Task: estimate the r2SCAN result for RuNi6V2 in No. 12.
Answer: site moments (V) -0.21 μB and site moments (Ru) 0.36 μB

Task: estimate the r2SCAN result for Ba2ScGeO6 in Fm-3m.
Answer: site moments (O) 0.16 μB